Calculated properties

Ni3Pb2S2 [R-3m] by r2SCAN => magnetic moment per atom 0.0 Bohr magnetons per atom
CaNiN2 [Pm] by r2SCAN => largest atom-resolved magnetic moment 0.39 μB, volume magnetization μ_0M 0.00 T, absolute DOS spin polarization at E_F 0.00 %, energy of the lowest non-ferromagnetic order relative to the ferromagnetic state -16 meV per magnetic atom
AgScMoO5 [Pnma] by r2SCAN => magnetic moment per atom 0.0 Bohr magnetons per atom
Ti4Nb2Mn6Sn [R-3m] by r2SCAN => enthalpy of formation -0.1 eV/atom
AlGe3N5 [Cc] by r2SCAN => calculated bandgap 2.3 eV
zinc-blende CuI(100) surface by r2SCAN => surface energy σ 0.1 J/m2
Mn2Co4B3(311) surface [Pmma] by r2SCAN => E_vac − E_F 4.8 eV
Y4Co19Ir [Immm] by r2SCAN with spin-orbit coupling, self-consistent => self-consistent r2SCAN magnetocrystalline anisotropy constant K 2.44 MJ/m³, self-consistent r2SCAN magnetic anisotropy energy per magnetic atom 0.270 meV